Computed values

According to r2SCAN, the (02-21) surface of MgPt3 (R-3m) has a γ_surf of 1.2 J/m².
According to r2SCAN, the LiCu3AlSbO6 (20-21) surface (P-6c2, hexagonal) (remark: may be polar) has a γ_surf of 1.3 J/m².
At the r2SCAN level, the (11-20) surface of Lu2ReAl3 (P63/mmc) shows a γ_surf of 1.6 J/m².
At the r2SCAN level, the (02-27) surface of Ba3Sc4O9 (R-3) (remark: perhaps lowered by a distortion) shows a γ_surf of 1.1 J/m².
According to r²SCAN+rVV10, the (113) surface of OsIr2 (P4/mmm) has a γ_surf of 3.1 J/m².
At the r²SCAN+rVV10 level, the Bi2O2S (010) surface (Pnnm, orthorhombic) (remark: may be polar) shows a γ_surf of 1.6 J/m².
At the r2SCAN level, the LiPb3SiSe4Br3 (02-21) surface (P3m1, trigonal) shows a γ_surf of 0.1 J/m².
According to r2SCAN, the Na3AgMo2O8 (11-23) surface (R-3m, rhombohedral) has a γ_surf of 0.6 J/m².
At the r2SCAN level, the K16B8O21 (010) surface (P1, triclinic) shows a γ_surf of 0.4 J/m².
According to r²SCAN+rVV10, the (11-20) surface of Ge4Te3Se (R3m) has a γ_surf of 0.4 J/m².
At the r2SCAN level, the (130) surface of V4ZnSi7 (C2/c) shows a γ_surf of 2.0 J/m².
At the r²SCAN+rVV10 level, the (001) surface of CaTi3Sb4 (Fmmm) shows a γ_surf of 0.5 J/m².
At the r2SCAN level, the (221) surface of LiCoC4O4 (P-43m) (no spin) shows a γ_surf of 0.2 J/m².
According to PBEsol, the LaNiZn (20-21) surface (P-62m, hexagonal) (without spin polarization) has a γ_surf of 1.1 J/m².
According to r2SCAN, the NaZnAl13Te20 (1-10) surface (P1, triclinic) has a γ_surf of 0.2 J/m².
At the r²SCAN+rVV10 level, the CeTe2I2 (001) surface (C2/m, monoclinic) shows a γ_surf of 0.1 J/m².